With r2SCAN, we obtain for Sn substituting for Pt in Cr3PtN [Pm-3m] (25% Sn) (remark: not the ground state; doubtful) a density of states N(E) averaged over approximately E_F ± 0.4 eV of 0.966 states/eV per atom.
Calculations on MgZn2HgTe4 [I-4] with SCAN+rVV10 yield a formation energy of -0.49 eV atom⁻¹.
Calculations on HgPF6Br [P1] with PBEsol+D3 yield a theoretical band-gap energy of 1.85 eV.
With HSE06, we obtain for v_Ba⁰ in BaPt2As2 [I4/mmm] (calculated in a cell of 25 atoms) a density of states N(E) averaged over approximately E_F ± 0.4 eV of 0.316 states/eV per atom.
With HSE06, we obtain for v_In⁰ (site 2 of 2) in In2BiSbTe4 [P2/m] (pure-element reservoirs, 32-atom supercell) (remark: doubtful: it includes the strain energy of another functional's geometry) an energy of formation of 0.25 eV.
With HSEsol, we obtain for a free-standing 2D crystal of Li2HfBr6 [P-31m] (2 layers thick) a valence band maximum below the vacuum level of 8.09 eV.
Calculations on the K2AgVCl6(10-10) surface [P-3m1] (5.9 Å thin film) with PBEsol+SOC (remark: doubtful: it includes the strain energy of another functional's geometry) yield a surface energy per unit area of 0.09 J/m2.
With r2SCAN, we obtain for Mn_U⁰ in UMnO4 [Imma] (calculated in a cell of 24 atoms) a total spin moment m_s of the cell of 21 Bohr magnetons and a largest local magnetic moment (spin contribution) of 3.938 Bohr magnetons.
Calculations on Hg_i⁰ in Cd5Hg2Se7 [P1] (calculated in a cell of 28 atoms) with HSE06 yield a theoretical max. energy gap near E_F of 0.495 eV and a theoretical E_LUMO − E_HOMO of 0.495 eV.
Calculations on the (11-20) surface of RbGaPH [P3m1] (7.9 Å film) with r2SCAN+D3(BJ) yield a surface energy per unit area of 0.53 J/m2.
Measurements on undoped Al4C3 (R-3m) find a band gap of 3.0 eV (approximate value). With LDA, we obtain for Se_C (5-fold site) in rhombohedral aluminium carbide (site fraction 1/27) a theoretical max. energy gap near E_F of 1.540 eV and a theoretical E_LUMO − E_HOMO of 0.000 eV.
Calculations on GaAlSb2 [Pmn21] with PBEsol yield a frequency of the lowest Γ-point optical mode (negative values denote imaginary frequencies) of 39.00 1/cm.
With PBEsol, we obtain for the (11-20) surface of MnPdS2 [R-3m] (4.7 Å film) a surface energy per unit area of 0.77 J/m2.
Calculations on In_Pd (site 2 of 3) in Pd5AuAl6 [P2/m] (site fraction 1/20) with r2SCAN+SOC (remark: doubtful: it includes the strain energy of another functional's geometry) yield a ΔE_sub of 2.80 eV.
Calculations on Pb_In in InGa2AlAs4 [Pmm2] (site fraction 1/4) with HSE06 yield a theoretical max. energy gap near E_F of 0.566 eV and a theoretical E_LUMO − E_HOMO of 0.000 eV.
With MACE-MPA-0 (machine-learned potential), we obtain for the BaCuBi(110) surface [I41md] (8.3 Å thin film) a surface energy per unit area of 0.45 J/m2.
Calculations on Va_Pd⁰ (site 1 of 5) in VCrPd14 [P4/mmm] (calculated in a cell of 32 atoms) with PBEsol yield a density of states N(E) averaged over approximately E_F ± 0.4 eV of 1.264 states/eV per atom, a spin polarization near E_F of 8.97 %, a total spin moment m_s of the cell of 4.879 Bohr magnetons and a largest local magnetic moment (spin contribution) of 2.734 Bohr magnetons.
With r2SCAN, we obtain for Cl substituting for N (6-fold site) in Ca3Ta3WN8 [R-3m] (1 in 16) a ΔE_sub of 3.45 eV.
With r2SCAN, we obtain for Fe7NiB4 [Amm2] a density of states N(E) averaged over approximately E_F ± 0.4 eV of 0.467 states/eV per atom, a spin polarization near E_F of -46.39 % and a largest local magnetic moment (spin contribution) of 2.658 Bohr magnetons.
Calculations on v_Fe⁰ in FeIrO4 [I41md] (calculated in a cell of 24 atoms) with PBEsol yield a density of states N(E) averaged over approximately E_F ± 0.4 eV of 0.545 states/eV per atom, a spin polarization near E_F of -1.45 %, a total spin moment m_s of the cell of 1.858 Bohr magnetons and a largest local magnetic moment (spin contribution) of 1.556 Bohr magnetons.
With r2SCAN, we obtain for As substituting for Si in MgCu2SiS4 [Pmn21] (1 in 4) a ΔE_sub of 2.80 eV.
With HSE06, we obtain for Ba_Sr in cubic perovskite strontium ferrate(IV) [Pm-3m] (site fraction 1/7) a total spin moment m_s of the cell of 28 Bohr magnetons and a largest local magnetic moment (spin contribution) of 3.683 Bohr magnetons.
With r2SCAN, we obtain for Si_Sb (site 1 of 2) in FrRbSb3 [Fmmm] (site fraction 1/18) a lattice parameter a of 9.616 Å, a b-axis length of 11.10 Å, a unit cell dimension c of 17.94 Å, a mean distance between the dopant and its 2 nearest neighbours of 2.526 Å and a relative change in mean atomic volume of -0.732 %.
With r2SCAN, we obtain for Ga2Al2TeSe5 [P1] an alloy formation enthalpy from the Cc parent compounds GaAlTe3 and GaAlSe3 of 14.28 meV per atom.
With HSE06, we obtain for the Y2Cr2CSi2(100) surface [C2/m] (4.3 Å thin film) a theoretical band-gap energy of 0.00 eV.
With r2SCAN, we obtain for the BaBi3(311) surface [Pm-3m] (4.6 Å thin film) a density of states N(E) averaged over approximately E_F ± 0.2 eV of 0.514 states/eV per atom.
With PET-OMAD-S (machine-learned potential), we obtain for C_i⁰ in CaCu7O12 [Im-3] (pure-element reservoirs, 40-atom supercell) an energy of formation of -0.85 eV.
Calculations on Ni4TiSi3 [Cmm2] with SOGGA yield a density of states N(E) averaged over approximately E_F ± 0.4 eV of 0.501 states/eV per atom.
With r2SCAN+D3(BJ)+SOC, we obtain for the MoRh2Al(110) surface [P4/mmm] (4.0 Å thin film) a density of states N(E) averaged over approximately E_F ± 0.2 eV of 1.017 states/eV per atom.
With HSE06, we obtain for Rb2CaZn2Se2S2 [Cm] a Debye temperature Θ_D from the average sound velocity of 227.2 K.
With r2SCAN, we obtain for Tl2Cu2HfSe4 [C2/m] a V/N of 23.5 Å3/atom.
Calculations on C_i⁰ in SrCrNiP2 [I-4m2] (pure-element reservoirs, 25-atom supercell) with LDA (remark: doubtful: it includes the strain energy of another functional's geometry) yield an energy of formation of 1.15 eV.